WC predicts that YRhPtPd (#47) has a N(E) within ~0.2 eV of E_F of 1.091 states/eV per atom and an average Fermi velocity of 3.287 10⁵ m/s. optB88-vdW gives Ti5Ta (#189) a N(E) within ~0.2 eV of E_F of 1.572 states/eV per atom. DFT-PBEsol predicts that BaLaRh2Ge2 (#99) has a N(E) within ~0.2 eV of E_F of 0.558 states/eV per atom, an arithmetic mean of the Voigt and Reuss shear moduli of 30.35 GPa, a Young's modulus E in the Hill approximation of 74.50 GPa, a second-order elastic constant C11 of 124.5 GPa, a second-order elastic constant C12 of 49.50 GPa and a second-order elastic constant C13 of 25.68 GPa. DFT-HSE06 gives A15 V3Pt (#223) (+1.6% biaxial strain parallel to (001)) a N(E) within ~0.2 eV of E_F of 0.928 states/eV per atom, a ΔE vs. the undeformed cell of 10.89 meV atom⁻¹ and a ⟨σ_∥⟩ (tension positive) of 8.014 GPa. DFT-r2SCAN gives ordered V3Ge0.5Si0.5 (#200) a N(E) within ~0.2 eV of E_F of 1.393 states/eV per atom. DFT-HSE06 predicts that AlB2-type TaB2 (+2.4% biaxial strain parallel to (10-10)) has a N(E) within ~0.2 eV of E_F of 0.303 states/eV per atom, an average Fermi velocity of 9.777 10⁵ m/s, a ΔE vs. the undeformed cell of 21.46 meV atom⁻¹ and a ⟨σ_∥⟩ (tension positive) of 15.02 GPa. HSE12 gives V6CN2 (#149) (same cell size and shape as Ta6CN2) a N(E) within ~0.2 eV of E_F of 0.366 states/eV per atom. revTPSS gives Au (+2% axial strain in the [110] direction) a N(E) within ~0.2 eV of E_F of 0.284 states/eV per atom, an average Fermi velocity of 13.47 10⁵ m/s, a free-carrier plasma energy averaged over all directions of 8.858 eV and a ρ_0λ averaged over transport directions of 8.566 10⁻¹⁶ Ω m². When unstrained Au (Fm-3m) is measured, the plasma energy is 9 eV. SCAN predicts that HfNbO4 (#119) has a N(E) within ~0.2 eV of E_F of 0.844 states/eV per atom. WC+SOC predicts that NbRuIrMo (#47) has a N(E) within ~0.2 eV of E_F of 1.019 states/eV per atom and an average Fermi velocity of 5.075 10⁵ m/s. DFT-r2SCAN gives AuInGe (F-43m) a N(E) within ~0.2 eV of E_F of 0.323 states/eV per atom and an average Fermi velocity of 9.722 10⁵ m/s. OFR2 predicts that Au2HgPbTe4 (#121) has a N(E) within ~0.2 eV of E_F of 0.367 states/eV per atom. DFT-PBEsol predicts that Hf2SnSb3 (#115) ((100) biaxial strain, ε_∥ = +2.25%, ε_⊥ = 0) has a N(E) within ~0.2 eV of E_F of 0.384 states/eV per atom, a ΔE vs. the undeformed cell of 15.73 meV atom⁻¹ and a ⟨σ_∥⟩ (tension positive) of 4.535 GPa. AM05 gives YPt2Zn (#123) a N(E) within ~0.2 eV of E_F of 0.442 states/eV per atom and an average Fermi velocity of 6.120 10⁵ m/s. DFT-PBEsol gives Mg2GaSn (#139) a N(E) within ~0.2 eV of E_F of 0.434 states/eV per atom, an average Fermi velocity of 11.51 10⁵ m/s, an arithmetic mean of the Voigt and Reuss shear moduli of 14.25 GPa, a Young's modulus E in the Hill approximation of 38.96 GPa, a second-order elastic constant C11 of 59.48 GPa and a second-order elastic constant C12 of 41.55 GPa. HISS gives TaRuNiCu (#47) (-2.4% biaxial strain parallel to (001)) a N(E) within ~0.2 eV of E_F of 0.104 states/eV per atom, a ΔE vs. the undeformed cell of 23.57 meV atom⁻¹ and a ⟨σ_∥⟩ (tension positive) of -12.63 GPa.